Simulation summary

When a neutral O interstitial in Ti7CuAl6 (P2/m) (28-atom cell, from the pure elements) is calculated with OFR2 (remark: doubtful: it includes the strain energy of another functional's geometry), the defect formation enthalpy ΔHf is -3.63 eV. We ran BLYP on a (112̄0) slab of HgSrO₂ (#166) (thickness t = 11.5 Å) (remark: doubtful: it includes the strain energy of another functional's geometry) and found that its surface energy σ is 0.43 J/m². When AuNi (#129) is calculated with DFT-PBEsol (remark: doubtful: the k-mesh, or the interpolation on it, may be too coarse), the net magnetization is 0.21 μB/atom. When the point defect Zr(Zn)⁰ in SnZn₂Zr₅ (#69) (vs. pure elements, 32 atoms/cell) is calculated with DFT (r2SCAN) (remark: doubtful: it includes the strain energy of another functional's geometry), the defect formation enthalpy ΔHf is 0.67 eV. We ran OFR2 on the point defect Co(Cr) (site 1 of 2) in Cr₃C₂ (trichromium dicarbide) (#63) (1 of 18 replaced) (remark: doubtful: it includes the strain energy of another functional's geometry) and found that its ΔE_sub is 0.57 eV. When a (001) slab of PdSr₂Ba (#63) (thickness t = 15.5 Å) is calculated with r2SCAN+SOC, the vacuum work function is 2.46 eV. When a (110) slab of PtFeTi₂Sb₂ (#122) (thickness t = 6.4 Å) is calculated with DFT (r2SCAN), the electron affinity (EA) is 4.21 eV. When a (110) thin film of Ir₈Mg (~12 Å thick ({100} of the parent cubic lattice), outermost Ir replaced by Co) is calculated with HISS (remark: doubtful), the vacuum work function is 3.24 eV.